* NaKS (space group F-43m): PBEsol bulk modulus B 24 GPa
* NaH2SI (space group Pmma): PBEsol bulk modulus B 13 GPa
* Mo3Au2 (space group I4/mmm, #139): SevenNet-l3i5 (machine-learned potential) bulk modulus B 198 GPa
* ScZn2 (space group P-3m1, #164): PET-OMAD-S (machine-learned potential) bulk modulus B 82 GPa
* AuGeP (space group R3m, #160): PET-OMAD-S (machine-learned potential) bulk modulus B 72 GPa
* Hf2CO (space group P4/mmm, #123): HSE06 bulk modulus B 250 GPa
* CaScSe2 (space group P4/mmm, #123): PBEsol bulk modulus B 69 GPa
* sodium zinc arsenate (NaZnAsO4) (space group I-4, #82): SevenNet-l3i5 (machine-learned potential) bulk modulus B 37 GPa